First-principles data

Crystal; Space group; System; Theory; Remark; Result; expt.
a free-standing (110) film of 8 cation layers cut from polar orthorhombic (Pca21) Hf0.5Zr0.5O2; -; polar axis c, Hf and Zr in alternate planes, with 1 × (O replaced by 2 Cl) on each face per 37 Å² cell; r²SCAN on r²SCAN+rVV10 geometries; not checked against measurements; "surface energy γ (mean of both faces, relative to the crystal and free HCl and H2O at 0 K) 0.58 J/m2; relative energy ΔE with the bulk m-phase (P21/c) and isolated HCl and H2O at 0 K as reference states 222.7 meV per cation; bulk energy difference ΔE, parent phase minus monoclinic (P21/c) phase 55.3 meV per cation; E_sub per substitution of 2 Cl for one O on the pristine slab, using HCl and producing H2O (negative when energetically favoured) -2.619 eV; unsigned vacuum potential jump ΔV_vac between opposite faces 0.00 eV"; -
isolated slab with 5 metal-atom layers built from bulk P42/nmc HfO2 in the (101) orientation; -; planes indexed using lattice constants 3.6, 3.6, 5.2 Å, after adsorption of 6 H2O on each face of the 45 Å² cell; PBEsol on r²SCAN+rVV10 geometries; the same calculation in r2SCAN+rVV10 missed its lab check; "surface energy γ (mean of both faces, relative to the crystal and free H2O at 0 K) -0.92 J/m2; reaction energy per H2O taken up by the bare film (negative if exothermic) -1.005 eV"; -
antipolar Pbca ZrO2 (201) slab in vacuum (7 cation layers); -; indices based on a 10.1 × 5.3 × 5.1 Å unit cell, bare surfaces; r²SCAN on r²SCAN+rVV10 geometries; not checked against measurements; "surface energy γ (mean of both faces) 1.51 J/m2; relative energy with the bulk monoclinic (P21/c) phase set to zero 547.6 meV per cation; bulk energy difference ΔE, parent phase minus monoclinic (P21/c) phase 39.8 meV per cation; unsigned vacuum potential jump ΔV_vac between opposite faces 0.00 eV"; -
free-standing rutile (P42/mnm) TiO2(110) slab with 4 cation layers; -; 2 by 1 cell, each surface having taken up 2 NH3 for every 38 Å²; r²SCAN+rVV10; not checked against measurements; surface energy γ (mean of both faces, relative to the crystal and free NH3 at 0 K) 0.04 J/m2; -
(750)-oriented elemental tantalum surface; Im-3m; stepped surface with (110) terraces, unreconstructed; r²SCAN+rVV10 on rescaled PBEsol geometries; not checked against measurements; surface energy γ 2.93 J/m2; Ta (Im-3m): mean surface energy 2.5 J/m² (solid at melting point)